Calculated properties

## Ni2In2Sb (P-3m1)
DFT (PBEsol) results
incompressibility: 104 GPa

## CaPt3Al2 (P6/mmm)
DFT (PBEsol) results
incompressibility: 149 GPa

## ScIn5N6 (P3m1)
PET-MAD-S 1.6 (machine-learned potential) results
incompressibility: 138 GPa

## Zr2Co2Cu (Immm)
EAM (force field) results
incompressibility: 139 GPa